Computed values

At the RPBE//r²SCAN+rVV10 level, the reaction H(surface) + HCl(g) → Cl(surface) + H2(g) on Si(110):H (one H per top Si atom) after 9.6 nm⁻² of the H is displaced by Cl (lateral cell area of 1.25 nm²) (remark: r2SCAN+rVV10 missed its lab check on metals) shows a mean reaction energy (from zero up to this coverage) of -0.26 eV and a mean reaction energy (from 7.2 per nm² up to this coverage) of 0.13 eV.
According to r²SCAN, a Ga atom (bonded to 5 O; 2.47 Å from the defect) at interstitial H (charge -1; as a hydroxyl; nearest metals Ga at 2.5 Å, Ga at 2.6 Å, In at 2.7 Å, In at 2.7 Å and In at 2.8 Å) in amorphous In-Ga-Zn-O (In:Ga:Zn = 2:1:1) (remark: such values missed their lab check; a learned potential made the glass; metals trap two of the electrons, and in HSE06 such forms are almost never as stable as charge +1; includes a lasting rearrangement of the glass) has a quadrupole coupling C_Q of ⁷¹Ga of 19.6 MHz and a field-gradient asymmetry η of 0.18.